Relaxed structures from a DFT study of these cases:
- an O vacancy with added Se near the interface of amorphous Al2O3 on amorphous InGaZnO4
- an O vacancy near the interface of amorphous Al2O3 on amorphous InGaZnO4

They can include metastable forms and reference structures, such as a clean host or a free molecule. Learned potentials proposed many of the starting structures, and made any amorphous part.

A periodic cell (Al52Ga20In20O157SeZn20, charge +1, net moment 1 μB), relaxed in r2SCAN:
270
Lattice="11 0 0 0 11 0 0 0 25.6374" pbc="T T T"
O 7.561 9.477 0.221
O 0.269 9.911 0.231
Ga 8.292 3.732 0.299
In 2.558 3.94 0.492
Zn 6.964 0.259 0.687
Zn 3.556 0.533 0.68
O 5.687 7.189 0.667
Ga 5.685 5.295 1.04
In 9.399 9.081 1.038
O 8.953 5.311 1.079
In 3.551 7.49 1.088
O 5.838 3.224 1.163
In 10.928 6.133 1.151
O 1.371 7.711 1.151
O 3.835 5.36 1.342
O 3.098 2.195 1.65
O 9.079 2.638 1.595
Zn 10.981 2.893 1.636
O 3.314 9.837 1.625
O 0.406 0.966 1.737
Zn 1.442 9.64 1.834
O 0.909 4.483 2.167
O 5.814 0.282 2.355
O 8.755 10.611 2.424
O 9.633 7.536 2.524
Ga 5.739 2.111 2.551
O 6.375 5.547 2.825
Zn 8.433 5.806 2.922
Ga 10.332 0.3 3.051
O 4.242 7.694 3.076
Ga 2.816 2.011 3.435
Zn 8.824 2.861 3.479
O 0.362 9.729 3.485
In 4.215 9.873 3.515
O 7.109 2.118 3.817
O 1.037 6.701 3.763
O 4.565 2.676 3.895
Zn 4.907 4.691 3.86
Ga 1.27 4.853 3.977
Ga 10.723 7.973 3.961
In 7.333 10.919 4.089
O 9.387 4.531 4.204
In 6.021 7.324 4.179
O 2.906 0.394 4.266
O 1.549 2.978 4.29
Zn 2.879 7.077 4.313
O 10.037 1.43 4.471
O 5.987 9.385 4.456
O 3.147 5.124 4.555
O 7.898 6.854 4.922
Zn 1.54 10.198 5.027
O 2.894 8.845 5.101
Ga 5.784 2.446 5.449
O 6.151 4.285 5.427
O 8.703 10.007 5.413
Zn 0.131 2.839 5.611
O 10.61 8.104 5.767
O 0.813 4.847 5.944
In 8.307 4.963 5.893
O 4.918 6.835 5.931
O 6.661 0.924 5.959
In 9.712 0.45 6.442
In 2.774 4.029 6.385
In 8.601 8.182 6.499
O 4.245 2.384 6.609
Zn 0.26 6.516 6.719
O 0.741 10.712 6.711
In 3.852 8.3 6.877
Zn 2.868 0.915 6.988
O 9.805 2.502 7.042
Zn 5.592 5.331 7.044
O 1.574 2.406 7.08
O 9.337 6.288 7.347
O 4.169 10.402 7.271
O 7.495 4.211 7.638
O 1.722 7.68 7.586
In 6.389 10.783 7.643
O 7.007 8.768 7.712
Ga 0.792 9.282 7.875
O 3.988 4.547 8.033
O 8.457 0.353 8.175
In 8.111 2.465 8.521
Ga 4.475 2.684 8.544
O 6.1 1.791 8.712
In 0.232 2.905 8.651
O 10.119 9.103 8.67
O 6.049 6.032 8.781
Zn 8.35 5.483 8.904
O 4.195 8.288 8.977
O 3.378 1.157 9.148
Ga 3.919 10.218 9.177
O 1.991 9.778 9.296
In 6.294 7.987 9.541
O 9.462 3.802 9.613
Zn 2.294 7.703 9.569
O 10.968 1.137 9.718
O 5.737 10.265 9.783
O 1.67 3.751 9.85
Ga 4.678 5.363 9.9
In 9.392 10.888 10.028
Zn 1.697 0.491 10.144
Ga 9.961 7.922 10.116
O 8.332 7.05 10.166
O 4.545 3.499 10.303
O 0.508 7.014 10.279
Zn 6.189 1.096 10.577
O 8.125 1.494 10.646
O 3.195 6.36 10.677
Ga 2.936 2.971 11.079
In 1.212 5.317 11.173
O 5.69 6.433 11.215
O 9.809 9.334 11.382
In 9.3 2.967 11.617
O 2.223 1.409 11.734
O 3.304 9.279 11.814
Zn 7.587 6.393 11.937
Ga 4.288 7.533 11.928
O 5.301 1.128 12.255
O 10.747 4.329 12.301
O 5.808 8.618 12.321
O 2.519 4.191 12.367
O 8.028 4.552 12.42
Zn 4.938 10.311 12.538
O 10.17 1.359 12.82
Ga 1.017 1.286 13.111
Se 5.499 4.277 13.21
Ga 9.826 8.85 13.183
O 8.3 7.737 13.268
Ga 2.237 9.046 13.309
O 3.349 7.244 13.516
O 0.564 8.079 13.498
Ga 5.98 2.006 13.698
Zn 3.281 5.254 13.679
Ga 6.748 8.548 13.924
O 1.451 10.695 13.899
O 7.782 2.364 14.032
Al 0.209 4.096 13.976
Al 8.063 4.162 14.152
O 6.398 10.327 14.211
O 1.069 2.627 14.342
O 1.272 5.43 14.384
O 9.539 9.928 14.628
In 9.321 1.057 14.827
O 9.673 4.035 14.881
Al 0.719 7.013 14.94
O 3.156 9.266 15.011
O 7.513 5.576 15.095
O 5.722 7.62 15.283
O 5.343 1.539 15.402
O 4.035 5.771 15.497
Al 3.714 7.599 15.451
O 10.191 7.252 15.742
Al 1.975 10.444 15.653
Al 6.241 0.029 15.798
Al 5.806 5.717 15.78
O 3.026 3.476 15.879
O 2.029 7.039 16.083
Al 1.389 2.537 16.155
Al 2.339 5.13 16.184
Al 8.604 6.529 16.192
Al 9.806 9.027 16.2
O 7.907 0.322 16.317
O 2.269 1.022 16.283
O 10.536 1.908 16.39
Al 4.546 2.807 16.444
O 8.129 8.297 16.354
O 0.504 9.673 16.37
O 0.684 4.248 16.584
O 5.764 4.112 16.675
Al 9.881 3.603 16.756
O 5.532 9.815 16.839
Al 6.459 8.235 16.985
O 8.087 2.835 17.241
O 8.943 5.142 17.261
O 6.698 6.387 17.361
O 4.084 7.743 17.375
Al 7.27 4.345 17.615
O 2.739 10.178 17.67
Al 7.941 1.202 17.847
O 4.3 1.954 17.945
O 2.597 5.248 17.942
Al 4.224 9.39 17.93
O 1.535 2.506 18.148
Al 0.995 9.596 18.087
Al 2.646 1.053 18.173
Al 2.748 6.941 18.318
Al 1.134 4.323 18.544
O 10.135 9.098 18.457
O 10.275 3.464 18.604
O 1.372 7.994 18.642
O 6.502 0.564 18.668
O 6.732 8.505 18.748
O 9.355 0.829 18.815
Al 10.913 1.798 18.814
O 0.867 0.173 18.893
O 0.096 5.757 18.882
Al 9.448 5.043 19.24
Al 7.195 6.787 19.183
O 7.429 4.753 19.337
O 8.931 6.849 19.346
Al 10.69 7.434 19.284
Al 5.127 1.527 19.495
O 4.564 9.383 19.687
Al 9.491 10.282 19.66
Al 6.394 9.979 19.838
O 3.368 0.877 19.895
O 3.458 6.796 19.956
O 1.847 4.251 20.316
O 5.942 6.404 20.382
O 5.985 2.816 20.467
O 8.011 10.173 20.531
O 0.454 1.876 20.554
Al 0.98 0.158 20.78
Al 6.136 4.633 20.798
Al 4.839 7.774 20.777
O 5.592 0.371 20.909
O 2.095 9.754 20.886
O 9.753 4.724 20.966
Al 2.933 5.482 21.008
O 0.088 7.481 21.015
Al 3.771 10.485 20.992
O 10.457 10.309 21.095
Al 1.316 3.034 21.481
O 6.207 8.795 21.488
O 4.356 4.579 21.621
Al 6.596 1.678 21.834
Al 0.054 5.784 21.823
Al 1.67 8.158 21.78
O 3.621 8.249 22.044
O 1.829 6.28 22.139
Al 7.6 9.624 22.165
O 8.262 2.343 22.251
O 7.178 4.856 22.307
Al 8.861 4.194 22.405
O 2.687 2.45 22.504
O 1.002 0.409 22.59
O 0.449 3.996 22.643
O 3.879 10.95 22.786
Al 4.13 3.385 22.916
Al 10.606 10.205 22.899
O 7.004 0.113 23.041
O 9.058 9.071 23.02
O 5.603 2.417 23.133
O 9.787 5.929 23.116
Al 2.469 0.857 23.331
O 0.758 8.815 23.289
O 5.015 6.426 23.634
Al 6.574 5.758 23.711
Al 4.14 7.899 23.663
Al 9.273 7.45 23.777
Al 5.36 10.827 23.765
Al 8.691 1.704 23.867
O 9.987 0.523 24.2
O 9.311 3.532 24.205
O 7.572 7.16 24.205
Al 0.093 3.947 24.331
O 5.352 9.121 24.266
O 4.045 3.482 24.687
O 2.824 8.042 24.794
O 2.149 0.544 24.991
Al 5.703 2.648 25.016
Al 1.038 8.379 25.023
O 6.686 4.6 25.09
O 5.201 0.815 25.244
O 7.497 1.957 25.181
O 0.996 5.161 25.21
O 10.256 7.655 25.244
Al 6.548 8.217 25.21
O 0.587 2.587 25.345
Al 0.436 0.748 25.498

A periodic cell (Al52Ga20In20O157SeZn20, charge +1, net moment 1 μB), relaxed in r2SCAN:
270
Lattice="11 0 0 0 11 0 0 0 25.6374" pbc="T T T"
O 7.585 9.51 0.217
Ga 8.304 3.767 0.316
O 0.282 9.942 0.254
In 2.575 3.959 0.508
Zn 6.992 0.286 0.715
Zn 3.576 0.545 0.689
O 5.7 7.212 0.656
Ga 5.698 5.321 1.053
O 8.98 5.342 1.084
In 3.571 7.521 1.088
In 9.413 9.108 1.052
O 5.862 3.248 1.175
In 10.954 6.165 1.184
O 1.39 7.741 1.155
O 3.848 5.388 1.347
O 3.095 2.208 1.648
O 9.079 2.667 1.612
O 3.322 9.845 1.624
Zn 10.976 2.912 1.651
O 0.412 0.991 1.759
Zn 1.45 9.659 1.863
O 0.922 4.485 2.177
O 5.809 0.297 2.353
O 8.749 10.644 2.429
O 9.609 7.568 2.536
Ga 5.744 2.127 2.558
O 6.38 5.575 2.838
Zn 8.431 5.83 2.923
Ga 10.326 0.327 3.067
O 4.254 7.708 3.08
Ga 2.801 2.025 3.434
Zn 8.812 2.882 3.501
O 0.338 9.741 3.492
In 4.222 9.884 3.521
O 0.985 6.712 3.721
O 7.107 2.121 3.824
O 4.549 2.692 3.879
Zn 4.891 4.716 3.871
Ga 1.244 4.863 3.985
Ga 10.685 7.992 3.989
In 7.335 10.935 4.111
O 2.884 0.388 4.227
O 9.358 4.562 4.209
Zn 2.833 7.093 4.248
In 6.023 7.337 4.214
O 1.556 2.985 4.335
O 10.031 1.455 4.487
O 3.12 5.157 4.544
O 5.99 9.398 4.462
O 7.9 6.896 4.971
Zn 1.536 10.202 5.017
O 2.867 8.828 5.09
O 6.116 4.276 5.425
O 8.702 10.025 5.45
Ga 5.723 2.446 5.453
Zn 0.101 2.875 5.656
O 10.607 8.119 5.798
O 6.596 0.922 5.95
O 0.771 4.872 5.913
In 8.28 4.989 5.905
O 4.937 6.818 5.955
In 2.729 4.036 6.366
In 9.714 0.483 6.467
O 4.157 2.362 6.572
In 8.601 8.214 6.577
Zn 0.219 6.504 6.749
O 0.761 10.727 6.712
In 3.793 8.236 6.871
Zn 2.748 0.922 7.001
O 9.755 2.532 7.061
Zn 5.568 5.295 7.073
O 1.495 2.482 7.152
O 4.129 10.359 7.223
O 9.315 6.286 7.385
O 7.446 4.235 7.633
O 1.686 7.636 7.606
In 6.307 10.783 7.631
O 6.977 8.793 7.784
Ga 0.756 9.248 7.84
O 3.934 4.526 8.018
O 8.385 0.352 8.148
In 8.054 2.466 8.493
Ga 4.371 2.677 8.521
O 10.07 9.046 8.612
O 6.023 1.799 8.665
In 0.172 3.004 8.751
O 5.978 5.987 8.827
O 3.287 1.133 9.044
Zn 8.33 5.447 8.95
O 4.132 8.247 8.964
Ga 3.807 10.175 9.093
O 1.914 9.765 9.271
O 10.886 1.131 9.635
Zn 2.219 7.62 9.614
In 6.231 7.936 9.553
O 9.337 3.767 9.652
Ga 4.62 5.337 9.944
O 5.545 10.284 9.868
O 1.587 3.887 9.959
In 9.328 10.869 9.982
Zn 1.624 0.528 10.06
Ga 9.928 7.884 10.097
O 8.287 7.03 10.178
O 4.465 3.465 10.298
O 0.447 6.945 10.353
Zn 6.074 1.208 10.532
O 8.019 1.426 10.628
O 3.178 6.324 10.725
Ga 2.836 3.058 11.128
O 5.689 6.452 11.271
O 9.738 9.331 11.309
In 1.061 5.327 11.514
O 2.189 1.415 11.656
In 9.166 2.797 11.684
O 3.124 9.151 11.719
Ga 4.231 7.487 11.942
Zn 7.579 6.408 11.998
Zn 4.686 10.303 11.963
O 5.222 1.054 12.217
O 10.83 3.748 12.275
O 5.646 8.716 12.376
O 2.564 4.195 12.518
O 8.098 4.577 12.45
O 10.14 1.092 12.799
Ga 0.968 1.311 13.025
Ga 9.76 8.972 13.128
Se 5.629 3.96 13.181
O 8.213 7.871 13.251
Ga 2.188 9.155 13.3
O 0.523 8.289 13.444
O 3.389 7.14 13.532
Zn 3.652 5.181 13.644
Ga 6.155 1.464 13.718
O 0.602 5.659 13.652
O 7.853 2.216 13.92
Ga 6.656 8.706 13.896
O 1.566 10.811 13.915
Al 0.111 4.031 14.035
Al 7.941 4.078 14.156
O 1.013 2.553 14.349
O 6.556 10.52 14.298
O 9.538 9.958 14.641
Al 0.636 7.009 14.692
In 9.425 1.067 14.868
O 9.546 3.872 14.904
O 3.104 9.214 15.004
O 7.524 5.594 15.078
O 5.759 7.689 15.298
Al 3.675 7.549 15.383
O 5.458 1.524 15.489
O 4.135 5.761 15.539
O 10.223 7.295 15.673
Al 2.019 10.482 15.66
O 3.11 3.481 15.839
Al 5.872 5.776 15.837
O 1.986 6.813 15.764
Al 6.35 0.055 15.974
Al 1.452 2.568 16.102
Al 8.667 6.554 16.114
Al 9.856 9.042 16.147
O 0.725 4.315 16.172
Al 2.452 5.107 16.219
O 2.322 1.059 16.306
O 8.034 0.33 16.42
Al 4.639 2.821 16.428
O 8.201 8.303 16.404
O 0.524 9.727 16.378
O 10.609 1.927 16.524
Al 9.911 3.643 16.727
O 5.838 4.134 16.688
O 5.559 9.791 16.87
Al 6.536 8.255 16.991
O 8.988 5.204 17.239
O 8.151 2.881 17.29
O 3.962 7.73 17.342
O 6.697 6.42 17.395
Al 7.327 4.39 17.629
O 2.774 10.211 17.661
Al 8.007 1.259 17.908
Al 4.218 9.357 17.918
O 4.338 2.024 17.955
O 2.565 5.27 17.96
O 1.603 2.633 18.098
Al 1.027 9.646 18.087
Al 2.688 1.114 18.161
Al 2.762 6.942 18.414
O 10.203 9.158 18.532
O 6.526 0.6 18.64
O 10.384 3.567 18.553
O 1.404 8.022 18.605
Al 10.962 1.846 18.699
Al 1.185 4.355 18.704
O 6.765 8.528 18.763
O 0.933 0.253 18.854
O 9.4 0.909 18.89
O 0.154 5.812 18.913
Al 9.496 5.107 19.244
Al 7.237 6.821 19.2
O 7.492 4.799 19.349
Al 10.726 7.498 19.303
O 8.975 6.895 19.367
Al 5.158 1.569 19.492
O 4.581 9.39 19.68
Al 9.52 10.341 19.688
Al 6.414 10.003 19.833
O 3.399 0.922 19.889
O 3.488 6.799 20.013
O 1.895 4.3 20.402
O 5.975 6.43 20.392
O 0.509 1.955 20.486
O 6.031 2.848 20.472
O 8.029 10.213 20.533
Al 1.01 0.236 20.754
Al 6.181 4.662 20.815
Al 4.879 7.806 20.803
O 5.62 0.399 20.891
O 2.109 9.808 20.878
O 9.805 4.755 20.965
O 0.145 7.524 21.029
Al 3.794 10.523 20.98
Al 2.979 5.522 21.114
O 10.492 10.383 21.107
Al 1.329 3.044 21.526
O 6.236 8.827 21.493
O 4.407 4.604 21.658
Al 6.633 1.702 21.841
Al 0.089 5.828 21.846
Al 1.698 8.221 21.808
O 3.641 8.302 22.05
O 1.854 6.33 22.207
Al 7.629 9.659 22.168
O 8.299 2.376 22.263
O 7.221 4.889 22.318
Al 8.907 4.233 22.413
O 2.721 2.491 22.53
O 1.026 0.507 22.566
O 0.454 4.018 22.671
O 3.906 10.988 22.779
Al 4.17 3.405 22.941
Al 10.639 10.275 22.902
O 7.021 0.143 23.035
O 9.092 9.112 23.015
O 5.638 2.435 23.144
O 9.805 5.974 23.111
Al 2.497 0.889 23.338
O 0.797 8.898 23.303
O 5.045 6.472 23.604
Al 6.6 5.792 23.718
Al 4.161 7.94 23.67
Al 9.293 7.493 23.783
Al 5.382 10.863 23.769
Al 8.725 1.75 23.885
O 10.021 0.564 24.207
O 9.333 3.571 24.224
O 7.594 7.199 24.208
O 5.37 9.158 24.272
Al 0.114 3.972 24.363
O 4.078 3.509 24.706
O 2.839 8.069 24.794
O 2.166 0.555 24.991
Al 5.73 2.667 25.033
Al 1.055 8.421 25.036
O 6.705 4.636 25.1
O 7.521 1.982 25.19
O 1.015 5.188 25.233
O 10.282 7.689 25.245
Al 6.567 8.251 25.215
O 5.219 0.842 25.251
O 0.609 2.608 25.365
Al 0.461 0.773 25.521

A periodic cell (Al52Ga20In20O157SeZn20, charge +2), relaxed in r2SCAN:
270
Lattice="11 0 0 0 11 0 0 0 25.6374" pbc="T T T"
O 7.575 9.49 0.227
Ga 8.305 3.748 0.311
O 0.271 9.918 0.255
In 2.584 3.943 0.513
Zn 6.963 0.259 0.713
Zn 3.561 0.525 0.687
O 5.7 7.197 0.661
Ga 5.7 5.309 1.065
O 8.986 5.32 1.089
In 3.583 7.518 1.099
In 9.404 9.089 1.05
O 5.855 3.239 1.178
In 10.956 6.145 1.162
O 1.395 7.722 1.153
O 3.848 5.382 1.355
O 9.084 2.653 1.614
Zn 10.982 2.896 1.637
O 3.099 2.18 1.672
O 3.308 9.854 1.683
O 0.415 0.974 1.757
Zn 1.435 9.636 1.857
O 0.93 4.47 2.174
O 5.801 0.285 2.381
O 8.749 10.625 2.448
O 9.594 7.551 2.54
Ga 5.741 2.12 2.559
O 6.399 5.581 2.859
Zn 8.438 5.811 2.921
Ga 10.324 0.327 3.064
O 4.295 7.718 3.103
Ga 2.819 2.014 3.459
Zn 8.809 2.896 3.493
O 0.328 9.732 3.49
In 4.226 9.899 3.568
O 0.986 6.719 3.699
O 7.112 2.123 3.818
O 4.565 2.713 3.891
Zn 4.945 4.729 3.917
Ga 1.278 4.884 3.963
Ga 10.668 7.98 3.985
In 7.343 10.932 4.114
O 9.366 4.558 4.239
Zn 2.821 7.12 4.195
In 6.046 7.345 4.272
O 2.891 0.418 4.363
O 1.609 3.022 4.361
O 10.06 1.47 4.485
O 5.991 9.41 4.521
O 3.166 5.207 4.551
O 7.928 6.917 5.026
Zn 1.496 10.149 5.02
O 2.868 8.813 5.102
Ga 5.755 2.468 5.445
O 6.172 4.282 5.487
O 8.706 10.053 5.492
Zn 0.079 2.945 5.619
O 10.645 8.141 5.796
O 6.623 0.952 5.948
O 0.799 4.912 5.897
In 8.316 5.007 5.949
O 5.056 6.838 6.093
In 2.741 4.042 6.315
In 9.726 0.541 6.464
O 4.156 2.388 6.551
In 8.65 8.237 6.611
O 0.771 10.742 6.726
Zn 2.745 0.914 6.826
Zn 0.28 6.538 6.764
In 3.779 8.219 6.887
O 9.702 2.633 7.024
O 1.486 2.511 7.122
Zn 5.699 5.377 7.225
O 4.175 10.357 7.163
O 9.387 6.306 7.414
In 6.345 10.792 7.597
O 1.711 7.656 7.662
O 7.419 4.419 7.758
O 7.047 8.823 7.857
Ga 0.776 9.264 7.864
O 3.979 4.557 7.979
O 8.4 0.423 8.139
In 8.04 2.548 8.493
Ga 4.329 2.611 8.479
O 6.023 1.847 8.635
O 10.089 9.072 8.639
In 0.183 3.058 8.703
O 3.236 1.109 8.941
Zn 8.476 5.519 9.032
O 4.143 8.312 8.975
Ga 3.8 10.231 9.013
O 5.909 6.057 9.234
O 1.916 9.785 9.308
O 10.868 1.203 9.622
O 9.385 3.81 9.648
In 6.229 8.079 9.623
Ga 4.362 5.214 9.742
Zn 2.284 7.75 9.788
O 5.534 10.361 9.841
O 1.557 4.005 9.934
Zn 1.604 0.573 10.011
In 9.325 10.912 9.969
O 8.331 7.082 10.242
Ga 9.979 7.954 10.158
O 4.324 3.391 10.254
O 0.497 6.999 10.439
Zn 6.055 1.3 10.514
O 8.004 1.48 10.596
O 3.352 6.356 10.748
Ga 2.705 3.103 11.161
O 9.785 9.414 11.334
O 2.16 1.419 11.631
In 0.867 5.295 11.573
In 9.216 2.781 11.661
O 3.199 9.028 11.75
Zn 4.726 10.198 11.805
O 5.808 8.509 12.018
Zn 7.898 6.375 12.086
Ga 4.322 7.288 12.059
O 5.191 0.999 12.179
O 10.995 3.486 12.293
O 5.89 6.003 12.258
O 2.476 4.294 12.513
O 8.479 4.606 12.471
O 10.07 1.002 12.809
Se 5.674 4.28 12.912
Ga 0.914 1.264 12.985
Ga 9.829 9.091 13.174
O 8.321 7.924 13.254
Ga 2.218 9.066 13.299
O 0.526 8.248 13.447
O 0.297 5.607 13.643
O 3.362 7.066 13.571
Ga 6.181 1.206 13.654
O 7.697 2.212 13.801
Zn 3.607 4.984 13.803
Ga 6.668 8.557 13.772
O 1.579 10.752 13.844
Al 0.096 3.919 14.086
Al 7.953 4.056 14.06
O 6.47 10.365 14.222
O 0.991 2.421 14.38
Al 0.56 6.949 14.68
O 9.569 9.988 14.73
In 9.391 1.112 14.874
O 9.494 3.603 14.904
O 7.574 5.566 15.014
O 3.109 9.167 15.007
O 5.771 7.628 15.202
O 5.397 1.441 15.37
Al 3.629 7.485 15.395
O 4.133 5.725 15.603
Al 2.011 10.455 15.595
Al 5.893 5.722 15.749
O 1.942 6.718 15.704
O 10.226 7.278 15.744
O 3.11 3.445 15.775
Al 6.279 10.973 15.921
Al 1.446 2.494 16.111
O 0.697 4.244 16.077
Al 8.657 6.534 16.121
Al 2.42 5.052 16.227
Al 9.874 9.02 16.236
O 7.937 0.356 16.338
O 2.356 1.004 16.29
Al 4.64 2.754 16.365
O 8.185 8.285 16.389
O 0.576 9.684 16.363
O 5.883 4.048 16.55
O 10.619 1.853 16.59
Al 9.878 3.558 16.744
O 5.53 9.714 16.829
Al 6.527 8.201 16.949
O 8.98 5.136 17.196
O 8.146 2.823 17.329
O 6.693 6.361 17.325
O 3.924 7.68 17.33
Al 7.312 4.339 17.588
O 2.805 10.188 17.705
Al 7.966 1.19 17.888
O 4.369 1.987 17.913
Al 4.223 9.294 17.927
O 2.525 5.216 17.957
Al 2.711 1.068 18.148
O 1.618 2.594 18.071
Al 1.072 9.612 18.064
Al 2.745 6.886 18.423
O 10.18 9.116 18.438
O 10.388 3.522 18.549
O 6.501 0.516 18.626
O 1.393 7.979 18.592
Al 10.945 1.78 18.65
Al 1.172 4.293 18.741
O 6.72 8.462 18.729
O 0.921 0.205 18.839
O 9.375 0.834 18.848
O 0.145 5.762 18.909
Al 9.48 5.064 19.222
Al 7.215 6.764 19.172
O 7.465 4.772 19.308
O 8.96 6.857 19.305
Al 10.716 7.452 19.266
Al 5.165 1.527 19.477
O 4.575 9.34 19.689
Al 9.513 10.277 19.653
Al 6.402 9.941 19.828
O 3.416 0.904 19.87
O 3.473 6.746 20.014
O 1.889 4.247 20.416
O 5.962 6.387 20.379
O 0.499 1.915 20.452
O 6.033 2.809 20.46
O 8.027 10.131 20.507
Al 0.994 0.197 20.732
Al 6.168 4.624 20.814
Al 4.866 7.76 20.81
O 5.623 0.359 20.885
O 9.772 4.737 20.948
O 2.11 9.784 20.869
O 0.127 7.5 20.998
Al 3.794 10.501 20.968
Al 2.964 5.478 21.128
O 10.485 10.328 21.077
Al 1.302 2.987 21.529
O 6.227 8.78 21.492
O 4.397 4.564 21.665
Al 6.629 1.667 21.838
Al 0.061 5.805 21.823
Al 1.685 8.19 21.794
O 3.621 8.251 22.05
O 1.821 6.293 22.196
Al 7.621 9.619 22.158
O 8.293 2.346 22.264
O 7.211 4.855 22.315
Al 8.903 4.2 22.41
O 1.005 0.481 22.546
O 2.7 2.456 22.539
O 0.406 3.966 22.654
O 3.898 10.956 22.77
Al 4.157 3.361 22.944
Al 10.625 10.241 22.884
O 7.02 0.11 23.025
O 9.087 9.083 23.01
O 5.626 2.391 23.143
O 9.796 5.948 23.103
Al 2.48 0.845 23.328
O 0.79 8.87 23.293
O 5.042 6.451 23.608
Al 6.596 5.766 23.715
Al 4.157 7.92 23.671
Al 9.29 7.465 23.781
Al 5.377 10.844 23.763
Al 8.716 1.719 23.887
O 10.014 0.534 24.202
O 9.324 3.543 24.233
O 7.591 7.174 24.209
O 5.37 9.139 24.268
Al 0.11 3.939 24.355
O 4.075 3.478 24.709
O 2.845 8.07 24.805
O 2.156 0.514 24.985
Al 5.727 2.646 25.035
Al 1.055 8.404 25.029
O 6.704 4.617 25.105
O 7.512 1.956 25.196
O 1.017 5.154 25.223
O 10.282 7.665 25.244
Al 6.564 8.229 25.21
O 5.212 0.814 25.258
O 0.611 2.579 25.36
Al 0.451 0.746 25.514
